- Cd1 Hg1 S3 Zn1(11-20) surface (space group P3m1), 4.0 Å film: DFT (PBEsol) calculated bandgap energy 1.93 eV